beta-gallium oxide, Cd-on-Ga substitution, charge state -1, on the octahedral gallium site | r2SCAN | displacement of Cd from the lattice site: 0.11 Å